Computed values

crystal & symmetry & system & method & remark & result \\
\hline
LiGaSSe & R3m & - & v2-sregTM & - & density of states within about 0.2 eV of the Fermi level 0.080 states/eV per atom \\
orthorhombic Sc3GeSe2 & Immm & -1.5% strain applied along the [100] axis & LDA & - & calculated band gap 0.00 eV \\
orthorhombic YScIn2N4 & Pmm2 & - & PET-OMat-S+D3(BJ) (machine-learned potential) & - & volume 12.8 Å³/atom \\
cubic Dy2CuAu & Fm-3m & - & PET-OMat-S (machine-learned potential) & without LO-TO splitting & top optical phonon 113 cm-1 \\